First-principles data

RbAuS (Cmcm) by DFT-PBEsol => ⟨ε∞⟩ 4.614, orientationally averaged refractive index in the long-wavelength limit 2.148
Cs₂Li₂HfSe₄ (C222) by DFT-r2SCAN => ⟨ε∞⟩ 3.738, orientationally averaged refractive index in the long-wavelength limit 1.933